1. Ti3V2Ge3 [P63/mcm], (0001) surface: GGA-PBEsol work function Φ 3.90 eV
2. HfCuGeAs [P4/nmm], (110) surface: r²SCAN work function Φ 4.27 eV
3. tetra-auricupride (CuAu), (100) surface: r²SCAN work function Φ 4.67 eV
4. Ca3Hg2 [P4/mbm], (210) surface: r²SCAN work function Φ 2.85 eV